At the r2SCAN level, Mn2ZnS3 (space group C2/m) (C2/m order) (remark: not the ground state; doubtful: it includes the strain energy of another functional's geometry) shows a heat of formation of -0.9 eV atom⁻¹.
According to PBE, KLaCrO$_4$ (space group Cmmm, #65) (Amm2 order with 67% unlike pairs) has a heat of formation of -2.4 eV atom⁻¹.
At the vdW-DF2 level, lithium indium oxide (space group P4/mmm, #123) shows a heat of formation of -1.5 eV atom⁻¹.
At the r2SCAN level, KLuZr$_2$O$_6$ (space group Pmm2, #25) shows a heat of formation of -3.4 eV atom⁻¹.
At the PBE level, Sm$_4$Fe$_3$Sn$_8$ (space group Pmm2, #25) shows a heat of formation of -0.4 eV atom⁻¹.
According to PBEsol, Ba$_2$PbSnO$_6$ (space group P4/mmm, #123) has a heat of formation of -2.1 eV atom⁻¹.
According to PBE+D3(BJ), ordered Bi$_2$S$_{1.5}$Te$_{1.5}$ (space group C2/m, #12) has a heat of formation of -0.3 eV atom⁻¹.
According to PBE, GeSc$_2$Se$_2$Te$_2$ (space group P1, #1) (remark: doubtful: it includes the strain energy of another functional's geometry) has a heat of formation of -0.9 eV atom⁻¹.
At the RPBE level, InAlPAs (space group P3m1) shows a heat of formation of -0.3 eV atom⁻¹.
According to MACE-MPA-0+D3(BJ) (machine-learned potential), ordered Rb$_{0.5}$Li$_{0.5}$Ta$_{0.5}$Nb$_{0.5}$O$_3$ (space group R3m, #160) has a heat of formation of -2.7 eV atom⁻¹.
At the rVV10 level, W$_3$Se$_4$Te$_2$ (space group P3m1, #156) shows a heat of formation of -0.1 eV atom⁻¹.
At the PET-MAD-S 1.6 (machine-learned potential) level, HgZn$_2$S$_2$Se (space group Imm2, #44) shows a heat of formation of -0.7 eV atom⁻¹.